First-principles data

GGA-PBE predicts that the (001) WMo₂ surface in Fmmm (13.5 Å thick) has a density of states within about 0.2 eV of the Fermi level of 0.777 states/eV per atom.